Simulation summary

## β-Si<sub>3</sub>N<sub>4</sub>(0001) with surface group densities of 6.0 nm⁻² for NH<sub>2</sub> and 6.0 nm⁻² for NH, etch step (*N)2(*NH)Si(SH) + HF(g) + H2O(g) → (*N)2(*NH)SiF + H2O(g) + H2S(g) (HF replacing SH, with H2O as the proton's relay), 1.50 nm² cell
rev-vdW-DF2//r2SCAN+rVV10 results
remark: not checked against measurements
co-adsorption energy of the two reactant molecules (negative if bound): -1.33 eV

## low-cristobalite SiO<sub>2</sub>(101) carrying 4.9 single silanol (≡Si–OH) sites per nm², etch step (*CH2)2(*O)SiF + HF(g) + NH3(g) → (*CH2)2SiF2 + *OH + NH3(g) (HF breaking the Si-O back bond, with NH3 as the proton's relay; CH2 in place of two of the site's O neighbours), 1.63 nm² cell
HSE06-D3(BJ)//r2SCAN+rVV10 with a ωB97M-V cluster correction results
remark: not checked against measurements
co-adsorption energy of the two reactant molecules (negative if bound): -1.40 eV
overall reaction energy (isolated reactants to isolated products): 0.02 eV
adsorbed product complex energy with respect to the isolated reactants: -0.40 eV

## OH-terminated Si(111) (one OH per top-layer Si), etch step (*Si)3Si(OH) + HF(g) + H2O(g) → (*Si)3SiF + H2O(g) + H2O(g) (HF replacing OH, with H2O as the proton's relay), 1.15 nm² cell
RPBE//r2SCAN+rVV10 results
remark: not checked against measurements
co-adsorption energy of the two reactant molecules (negative if bound): -0.82 eV
overall reaction energy (isolated reactants to isolated products): -0.37 eV
adsorbed product complex energy with respect to the isolated reactants: -0.84 eV
total desorption energy of the two gaseous products: 0.47 eV